Crystal, Symmetry, System, Functional, Remark, Result
Cd3Mg2Se3Te2, "Cm, no. 8", "neutral tellurium-on-selenium antisite defect (TeSe) (site 3 of 3), 30-atom cell", r2SCAN, -, mean outward displacement of first-shell atoms from the defect site 0.140 angstrom; maximum change in position of a host atom 0.163 angstrom
Hf2Rh, Fd-3m, "neutral Hf-on-Rh antisite, 24-atom cell", PBEsol, -, electronic density of states near the Fermi level (within about 0.4 eV) 0.878 states/eV per atom
BiTi3, "C2, no. 5", "neutral titanium vacancy (VTi) (8-fold site), 32-atom cell", r2SCAN, -, mean outward displacement of first-shell atoms from the defect site -0.065 angstrom; maximum change in position of a host atom 0.333 angstrom
Bi5GaBa2, "I4mm, no. 107", -, HSE06, -, electronic density of states near the Fermi level (within about 0.4 eV) 0.446 states/eV per atom
HfCaO3 (11-20), "R-3, no. 148", 8.3 Å film, AM05, doubtful: it includes the strain energy of another functional's geometry, surface energy per unit area 1.28 J/m²
AlCuPtPd, "Fmmm, no. 69", -, optB88-vdW, -, formation energy from the elements -0.66 eV/atom
Mg2SiO4, "P-3m1, no. 164", "arsenic at the silicon position (AsSi), 1 in 6", r2SCAN, -, cell spin magnetic moment 1 μB; maximum site-projected spin moment 0.294 μB
PdPtFeV, "I-4m2, no. 119", -, PBEsol, doubtful, magnetic moment 0.36 Bohr magnetons per atom
SrLa2S2F4, I4/mmm, "(100) surface, 6.0 Å film", MS0, -, calculated band gap 1.96 eV
TiRh3, -, "(111) film, about 13 Å thick, with Ir for the outermost Rh", HSE06, -, electron work function 4.92 eV
MgRh4Se8, F-43m, "(001) surface, 15.6 Å film", HSE06, -, electron work function 5.84 eV
SnGe7, C2/m, "neutral Ge vacancy (site 2 of 5), 32-atom cell", r2SCAN, -, mean outward displacement of first-shell atoms from the defect site -0.388 angstrom; maximum change in position of a host atom 0.921 angstrom